First-principles data

1. ZnScInO4 [R3m]: LDA electron band mass 0.26 m_0
2. NbCa2N3 [C2/c]: LDA electron band mass 0.47 m_0
3. ordered Al2Ge0.5Si0.5O5 [Amm2]: r²SCAN+D3(BJ) electron band mass 0.60 m_0
4. AuK5I2Br2 [Cm]: r2SCAN electron band mass 0.91 m_0
5. MgLiRbS2 [I-4m2]: TM (remark: doubtful) electron band mass 0.47 m_0
6. Zn2Pb2MgS5 [R3m]: HSE06 electron band mass 0.26 m_0
7. ScKC2O6 [R-3]: LDA electron band mass 1.07 m_0
8. ordered Ge0.1Si0.9 [R3m]: GFN1-xTB (tight binding) electron band mass 0.36 m_0
9. Al2AuCuS4 [I-4]: PBEsol electron band mass 0.18 m_0
10. Zn5Ca3S5Se3 [P3m1]: r2SCAN electron band mass 0.22 m_0
11. RbAlIn2I6 [R3]: r2SCAN (remark: doubtful) electron band mass 2.00 m_0
12. AlIn4AgSe8 [P-42m]: PBEsol electron band mass 0.10 m_0